First-principles data

[DFT (r2SCAN)] GaTiSbO6 [P42nm], at 300 K: frequency below which heat is carried in 100 nm grains (50%) = 112 cm-1, frequency below which heat is carried in 100 nm grains (90%) = 277 cm-1
[DFT (r2SCAN)] ZnV₂O₆ [P1̄]: mean on site force constant (Zn) = 140 N/m, mean on site force constant (V) = 639 N/m, mean on site force constant (O) = 251 N/m
[DFT (r2SCAN)] Zn₃As₂O₆ [P2₁/c], T = 600 K: median free path (heat carriers) = 8.6 nm, median speed (heat carriers) = 1.9 km/s, median lifetime (heat carriers) = 4.5 ps
[DFT-PBEsol] orthorhombic Gd₂TiO₅: static dielectric constant = 17